Calculated properties

HSE06 gives Y on Si's site in amorphous Si2N2O (mean over sites) (remark: this method missed its lab check in oxides; a learned potential made the glass) a vertical level above valence band (charge 0 to -1) of 2.15 eV and a vertical level below conduction band (charge 0 to -1) of 2.66 eV.

r2SCAN with HSE06's shift predicts that a-ZrHfOxNy (Zr:Hf = 59:41, O:N = 95:5) (remark: a learned potential made the glass) has a calculated Tauc gap of 4.315 eV and a refractive index at 633 nm of 2.201.

r2SCAN+rVV10 gives a-Ti0.86Ta0.14O2.07 (remark: a learned potential made the glass) an electronic dielectric constant of 5.45 and a static dielectric constant of 29.3.

r2SCAN+rVV10 gives a-SiBaAlOxNy (Si:Ba:Al = 76:14:10, O:N = 84:16) (remark: a learned potential made the glass) a density of 2.99 g/cm³.